| crystal | space group | observed | theory | result |
|---|---|---|---|---|
| Eu2IrCu3 | R-3m, #166 | - | r²SCAN | enthalpy of formation -0.27 eV per atom |
| BeIn2Cl4 | P2_1, #4 | - | PBE | crystal density 2.99 g cm⁻³; decomposition energy (negative if stable) -27 meV per atom; cohesive energy of the solid 3.16 eV per atom |
| Ra2AcSbO6 | R-3, #148 | - | r2SCANh | total magnetic moment per atom 0.00 Bohr magnetons per atom |
| CdSO4 | Cmcm, #63 | CdSO4 (Pmn21): formation enthalpy -926.17 kJ/mol (298 K) | r2SCAN+rVV10 | enthalpy of formation -1.58 eV per atom |
| Li3MgO(PO4) | Pna21 | - | r²SCAN | ion-clamped dielectric constant (r²SCAN) 2.52 |
| CH3PCl3 | Cm | - | r2SCAN+D4 | total magnetic moment per atom 0.00 Bohr magnetons per atom |
| Cu2MgO4 | C2/m, #12 | - | r²SCAN | enthalpy of formation -1.24 eV per atom |
| CsYbBr3 | Pnma | - | r2SCAN+rVV10 | enthalpy of formation -2.18 eV per atom |